Simulation summary

Task: estimate the r2SCAN+U result for Ba3LaTi4O12 [Im-3m, No. 229].
Answer: bulk modulus K 186 GPa